DFT results

At the r2SCAN meta-GGA level, the 237Np Mössbauer spectrum of Ba2NpCmO6 (C2/m) shows a Np isomer shift δ (vs. NpAl2) of -37 mm/s.

At the r2SCAN meta-GGA level, La3Rh2Ge4 (C2/m, monoclinic) shows a volume-normalised absorption cross-section of a small spherical particle in water over 400–700 nm of 16 μm²/μm³ and a volume-normalised absorption cross-section of a small spherical particle in water over 700–1350 nm of 5.3 μm²/μm³.

At the r2SCAN meta-GGA level, Rb2KEuF6 (P21/c, monoclinic) shows a cell volume per atom of 20.3 Å³ per atom.

At the r2SCAN meta-GGA level, Na6CuCl8 (I4/mmm) shows an average electron effective mass of 14.00 m_e.

According to r2SCAN meta-GGA, NbVNiRh (Pmmm, orthorhombic) has an electric field gradient (EFG) V_zz at niobium nuclei of -2.24 ×10²¹ V/m², a (V_xx − V_yy)/V_zz at the Nb site of 0.19, a Nb quadrupolar coupling constant C_Q (absolute value) of 17.3 MHz, a highest nuclear quadrupole resonance frequency of niobium of 2.88 MHz, an electric field gradient (EFG) V_zz at vanadium nuclei of -0.69 ×10²¹ V/m² and a (V_xx − V_yy)/V_zz at the V site of 0.60.

According to r2SCAN meta-GGA, Ir2ZrGe (Cmcm, orthorhombic) has a C11 of 268 GPa, a C12 of 217 GPa, a C13 of 201 GPa, a C22 of 257 GPa, a C23 of 129 GPa and a C33 of 422 GPa.

According to r2SCAN meta-GGA, Sr2Pt3Al9 (Cmcm, orthorhombic) has a formation energy per atom of -0.81 eV atom⁻¹.

According to r²SCAN shifted to the HSE06 gap, Ag2BeSiS4 (I-4, tetragonal) has an absorption threshold for vertical transitions at α = 1 μm⁻¹ of 3.72 eV, a computed absorption threshold measured from the band-gap energy of 0.33 eV, an absorption threshold for vertical transitions at α = 10 μm⁻¹ of 4.28 eV, an α_dir(589 nm) of 0.00 per μm and an ideal solar cell efficiency for a 0.5 μm thick absorber with direct absorption only of 0.6 %.

According to r2SCAN meta-GGA, ordered Rb0.4Li0.6Cl (Immm, orthorhombic) has an average electron effective mass of 0.63 m_e.

According to r2SCAN meta-GGA, Sc6RhAs2 (P-62m) has a reflectance trough wavelength of 520 nm and a reflectance at the dip of 33 %.

According to r2SCAN meta-GGA, FrOs2O6 (Fd-3m) has an electric field gradient (EFG) V_zz at francium nuclei of -8.98 ×10²¹ V/m², a (V_xx − V_yy)/V_zz at the Fr site of 0.83, an electric field gradient (EFG) V_zz at oxygen nuclei of 7.60 ×10²¹ V/m², a (V_xx − V_yy)/V_zz at the O site of 0.39, an O quadrupolar coupling constant C_Q (absolute value) of 4.71 MHz and a highest nuclear quadrupole resonance frequency of oxygen of 1.37 MHz.

According to r²SCAN+U, CoPtIrO6 (P-31c) has a computed E_CBM − E_VBM in the gapped spin channel of 2.07 eV.